DFT results

La<sub>2</sub>MgAlN (#123) / r2SCAN / electrons per atom (filled shells, N 2p) 4.2 / band centre from the Fermi level (filled shells, N 2p) -3.14 eV
Tl2PaBr6 (P21/c) / r2SCAN+rVV10 / electrons per atom (filled shells, Tl 6s) 2.0 / band centre from the valence band top (filled shells, Tl 6s) -5.10 eV / electrons per atom (filled shells, Tl 6p) 0.7 / electrons per atom (filled shells, Pa 6d) 2.3 / electrons per atom (filled shells, Pa 5f) 1.8 / band centre from the valence band top (filled shells, Pa 5f) -1.33 eV
YAuTe<sub>2</sub> (#9) / r2SCAN+rVV10 / electrons per atom (filled shells, Y 4d) 1.9 / electrons per atom (filled shells, Au 5d) 9.7 / band centre from the valence band top (filled shells, Au 5d) -4.31 eV / electrons per atom (filled shells, Te 5s) 1.8 / band centre from the valence band top (filled shells, Te 5s) -11.35 eV / electrons per atom (filled shells, Te 5p) 4.6
CsCrP<sub>2</sub>S<sub>7</sub> (#5) / r2SCAN / electrons per atom (filled shells, Cs 5p) 6.0 / band centre from the valence band top (filled shells, Cs 5p) -7.49 eV / electrons per atom (filled shells, Cr 3d) 4.7 / band centre from the valence band top (filled shells, Cr 3d) -1.75 eV / electrons per atom (filled shells, P 3p) 2.8 / electrons per atom (filled shells, S 3p) 4.6
Mg2Pd3Au3 (Pmmm) / r2SCAN / electrons per atom (filled shells, Pd 4d) 9.5 / band centre from the Fermi level (filled shells, Pd 4d) -2.42 eV / electrons per atom (filled shells, Au 5d) 9.8 / band centre from the Fermi level (filled shells, Au 5d) -4.49 eV
GeO<sub>2</sub>N (#10) / r2SCAN+rVV10 / electrons per atom (filled shells, Ge 4s) 0.6 / band centre from the valence band top (filled shells, Ge 4s) -7.40 eV / electrons per atom (filled shells, Ge 4p) 1.0 / band centre from the valence band top (filled shells, Ge 4p) -4.21 eV / electrons per atom (filled shells, O 2p) 5.0 / band centre from the valence band top (filled shells, O 2p) -2.36 eV
Ba<sub>2</sub>CuSn<sub>2</sub>F<sub>14</sub> (#15) / r2SCAN+U / electrons per atom (filled shells, Ba 5p) 6.0 / band centre from the valence band top (filled shells, Ba 5p) -9.39 eV / electrons per atom (filled shells, Cu 3d) 9.1 / band centre from the valence band top (filled shells, Cu 3d) -2.08 eV / electrons per atom (filled shells, Sn 5s) 0.5 / band centre from the valence band top (filled shells, Sn 5s) -6.42 eV
La<sub>3</sub>Ga (#11) / r2SCAN / electrons per atom (filled shells, La 5d) 2.3 / band centre from the Fermi level (filled shells, La 5d) -1.18 eV / electrons per atom (filled shells, La 4f) 0.1 / band centre from the Fermi level (filled shells, La 4f) -0.79 eV / electrons per atom (filled shells, Ga 4s) 1.2 / band centre from the Fermi level (filled shells, Ga 4s) -5.84 eV
BaCaCdBi<sub>2</sub> (#36) / r2SCAN+rVV10 / electrons per atom (filled shells, Bi 6p) 4.8 / band centre from the valence band top (filled shells, Bi 6p) -1.93 eV
Sc<sub>3</sub>AlC<sub>3</sub> (#62) / r2SCAN / electrons per atom (filled shells, Sc 3d) 1.7 / electrons per atom (filled shells, Al 3p) 1.7 / electrons per atom (filled shells, C 2p) 3.6 / band centre from the valence band top (filled shells, C 2p) -2.20 eV
C<sub>3</sub>H<sub>9</sub>HgI<sub>3</sub>S (#14) / r2SCAN+rVV10 / electrons per atom (filled shells, Hg 5d) 10 / band centre from the valence band top (filled shells, Hg 5d) -5.79 eV / electrons per atom (filled shells, C 2p) 3.3 / electrons per atom (filled shells, H 1s) 0.6 / band centre from the valence band top (filled shells, H 1s) -5.63 eV / electrons per atom (filled shells, S 3p) 3.6
CrPd<sub>9</sub>Bi<sub>2</sub> (#123) / r2SCAN / electrons per atom (filled shells, Cr 3d) 4.8 / band centre from the Fermi level (filled shells, Cr 3d) -1.54 eV / electrons per atom (filled shells, Pd 4d) 9.4 / band centre from the Fermi level (filled shells, Pd 4d) -2.70 eV / electrons per atom (filled shells, Bi 6s) 1.7 / band centre from the Fermi level (filled shells, Bi 6s) -11.29 eV